We ran r2SCAN meta-GGA on Zr$_8$CO$_3$ in C2/m and found that its shortest Zr–C distance is 2.29 Å and its shortest Zr–O distance is 2.32 Å.

When Ir2InB in Imm2 is calculated with r2SCAN meta-GGA, the shortest Ir–B distance is 2.15 Å and the shortest Ir–In distance is 2.80 Å.